Simulation summary

Experimentally, SrPo (halite type, Fm-3m) has a density of 6.3 g/cm³. r2SCAN predicts that strontium polonide (space group P1) (spin-unpolarized) has a volumetric mass density of 5.97 g/cc and an atomisation energy per atom of 3.66 eV atom⁻¹. r2SCAN predicts that FeIr$_4$ (space group I4/m) has a volumetric mass density of 19.76 g/cc, an energy relative to competing phases of 19 meV per atom, an atomisation energy per atom of 6.71 eV atom⁻¹ and a total density of states (TDOS) at E$_F$ of 0.74 per eV per atom.